Computed values

Within HSE06 ΔSCF on r2SCAN geometries, a gallium–oxygen divacancy (Va_{Ga}–Va_{O}) in monoclinic InGaZnO4 (P2/m) (Ga and Zn ordered in rows, charge -1, on the O site with 2 Ga at 1.88 to 2.15 Å and 2 Zn at 1.97 Å, atom: Zn with 4 O at 1.92 to 2.12 Å, 2.2 Å from the defect) (remark: such values missed their lab check, which had only other elements) is found to have a core-level Zn 2p binding-energy shift (relative to the perfect crystal) of 0.74 eV.